Calculations on free holes in Sr₂BiScO₆ [No. 14] with r2SCAN with spin–orbit coupling yield a thermopower S with 1e+18 carriers/cm³ at 300 K of 781 μV K⁻¹, a thermopower S with 1e+19 carriers/cm³ at 300 K of 582 μV K⁻¹, a thermopower S with 1e+20 carriers/cm³ at 300 K of 385 μV K⁻¹ and a thermopower S with 1e+21 carriers/cm³ at 300 K of 192 μV K⁻¹.
With r2SCAN with spin–orbit coupling, we obtain for conduction electrons in Sr₃SnSe₄ [No. 123] (remark: The undoped crystal's own electrons and holes change the coefficient by 10 μV/K or more up to 10¹⁸ per cm³ at 900 K, and the second set's often at heavier doping and lower temperature too. Those values hang on the gap, and on giving electrons and holes the same relaxation time. r2SCAN usually makes a gap too narrow. HSE06 gives these bands a gap of 0.96 eV) a thermopower S with 1e+18 carriers/cm³ at 300 K of -417 μV K⁻¹, a thermopower S with 1e+19 carriers/cm³ at 300 K of -221 μV K⁻¹ and a thermopower S with 1e+20 carriers/cm³ at 300 K of -55 μV K⁻¹.